rhombohedral indium gallium zinc oxide (ZnInGaO4) (space group R3m), Ca incorporated on the Ga sublattice, ordered model, q = -1, n_def = 1×10²⁰ cm⁻³, T = 300 K, BTE-RTA without phonon-carrier scattering; HSE06 (partly with r²SCAN force constants) + T-matrix and Boltzmann transport (remark: the same calculation in r2SCAN missed its lab check on dopants that give free carriers; the defect's scattering is probably a little low; the real, disordered material conducts heat much less well); MFP at the 50% point of the phonon thermal conductivity accumulation function 180 nm